DFT results

anatase TiO2, (101) film at +1% biaxial strain, space group C2/m
functional: GGA-PBEsol
remark: not checked against measurements
lowest zone-centre optical mode frequency (24-atom cell, LO–TO splitting neglected): 63 cm⁻¹
highest zone-centre optical phonon frequency in the 24-atom cell without LO-TO splitting: 798 cm⁻¹